Computed values

When the gas-phase proton-transfer reaction WBr5 + HCOOH → W(HCOO)Br4 + HBr is calculated with ωB97X-V, the length of the new tungsten–oxygen bond in the first reaction product is 2.13 Å, the MBO of the newly formed W–O bond in product 1 is 1.21 and the first product's Hirshfeld charge on tungsten is 0.47 e. We ran LAK on r2SCAN geometries on an O atom (bonded to 2 In and 2 Zn at 1.96 to 2.23 Å) in a-InZnO (In:Zn = 1:2) (melt-quench model no. 4, without defects) (remark: such values missed their lab check; a learned potential made the glass) and found that its oxygen-17 quadrupolar coupling C_Q is -2.23 MHz.